| crystal | space group | system | theory | remark | ⁹⁵Mo HFC tensor principal component closest to zero [MHz] | principal value of A(⁹⁵Mo) second largest in magnitude [MHz] | largest-magnitude principal component of the molybdenum-95 hyperfine interaction [MHz] | ⁹⁵Mo Fermi-contact coupling AFC (core-polarization part) [MHz] |
|---|---|---|---|---|---|---|---|---|
| c-In2O3 | - | Mo_In-F_i, charge 0, spin 1, on the In site with 6 O at a mean 2.19 Å, about C1 symmetry, nucleus: Mo with 6 O at 1.96 to 2.17 Å and 1 F at 2.07 Å, part of the defect and with the most spin | HSE06 | transition-metal guests' couplings missed their lab check; the orbital term is left out, and may be large | 67.5 | 101 | 101 | 18.3 |
| tetragonal SrTiO3 | I4/mcm | Mo on Ti's site, charge 0, spin 1, about C4h symmetry, nucleus: Mo with 6 O at 1.96 to 2.02 Å, part of the defect and with the most spin | HSE06 | transition-metal guests' couplings missed their lab check; some of the distortion may be the host's own; the orbital term is left out, and may be large | 49.7 | 92.9 | 92.9 | 15.1 |